DFT results

[optPBE-vdW] strontium calcium chromium oxide SrCaCr2O8 (space group I-4m2), point defect V_O[0] (site 2 of 2), 36-atom cell: net spin moment of the cell = 2.001 μB, largest spin moment on one atom = 1.640 μB
[r2SCAN] sodium strontium copper fluoride NaSrCuF6 (space group P312), point defect Sr_i[0], 27-atom cell: net spin moment of the cell = 4 μB, largest spin moment on one atom = 1.232 μB
[r2SCAN] ZnTe (space group F-43m), Sc substituting for Zn, 1 in 16 (remark: doubtful: the moment doesn't fit the electron count, so bands are partly filled on this k-mesh): net spin moment of the cell = 0.750 μB, largest spin moment on one atom = 0.468 μB
[r2SCAN] LiLuC2O6 (space group R-3), Hg substituting for Li, 1 in 4: net spin moment of the cell = 1 μB, largest spin moment on one atom = 0.351 μB